Calculated properties

H adatom on bare NiAl(110) by r²SCAN+rVV10 -> d(ad–Ni), shortest, most stable site 1.68 Å, height h at the preferred adsorption site, above the top atom of the clean surface 0.79 Å, Bader partial charge at the energetically preferred site -0.45 e, magnitude of the adatom's Hirshfeld magnetic moment (spin only) at the lowest-energy site 0.00 μB